Calculated properties

Crystal & Method & Remark & E$_{c}$ − E$_{F}$ at the interface [eV] & E$_{F}$ − E$_{v}$ at the interface [eV] \\
\hline
CuAl (11$\bar{2}$) on top of hexagonal MoS$_{2}$ (0001) & r2SCAN+rVV10 with HSE06 band edges & this method failed a lab check: a barrier's change between two metals on one substrate & 0.441 & 1.01 \\
LaTe (100) on top of CeO$_{2}$ (111) & r2SCAN+rVV10 with HSE06 band edges & this method failed a lab check: a barrier's change between two metals on one substrate & 0.705 & 2.77 \\
Mo$_{2}$N (100) on top of AlAs (110) & r2SCAN+rVV10 with HSE06 band edges & this method failed a lab check: a barrier's change between two metals on one substrate & 0.950 & 1.03 \\
V$_{3}$Si (100) on top of Ba$_{5}$Sb$_{4}$ (001), coincidence cell 2 & r2SCAN+rVV10 with HSE06 band edges & this method failed a lab check: a barrier's change between two metals on one substrate & 0.473 & 0.241 \\